Computed values

## gas-phase dissociation Ti(C5Me5)H3⁻ → Ti(C5Me5)H2 + H⁻
ωB97M-V//ωB97X-D3(BJ) results
remark: not checked against measurements
energy of dissociation at 0 K: 2.70 eV

## removal of one neutral chlorine atom from gaseous MoCl5(NiPr2)⁻ to leave MoCl4(NiPr2)⁻
ωB97M-V//ωB97X-D3(BJ) results
remark: not checked against measurements; far from the other functionals
energy of dissociation at 0 K: 1.74 eV

## the gas-phase dissociation Ti(NH2)2(NMe2)⁺ → Ti(NH2)2 + NMe2⁺ (rearranged)
ωB97M-V//ωB97X-D3(BJ) results
remark: not checked against measurements
energy of dissociation at 0 K: 3.13 eV

## the gas-phase dissociation WCl5(NiPr2)⁺ → WCl4(NiPr2)⁺ + Cl
ωB97M-V//ωB97X-D3(BJ) results
remark: not checked against measurements; the ion is at best metastable
energy of dissociation at 0 K: 0.82 eV

## gas-phase dissociation W(CO)5(thf)⁺ → W(CO)5⁺ + THF, thf: tetrahydrofuran
ωB97M-V//ωB97X-D3(BJ) results
remark: not checked against measurements; far from the other functionals
energy of dissociation at 0 K: 2.30 eV